Calculated properties

- vitreous GeSe, reaction Ge-Ge + HF → Ge-F + H-Ge of one molecule with one Ge-Ge bond, after reaction, typical Ge–Ge bond of 2.55 Å (attacked Ge: 2 Se, 2 Ge, leaving Ge: 3 Se, 1 Ge at 105°, 115°, 132° to the bond): r2SCAN+rVV10 (remark: a learned potential made the glass) Bader effective charge of the Ge being attacked 1.09 e, QTAIM charge of the leaving Ge atom 1.11 e, AIM charge on the fluorine atom from the reactant molecule -0.74 e, Bader charge of the transferred hydrogen -0.26 e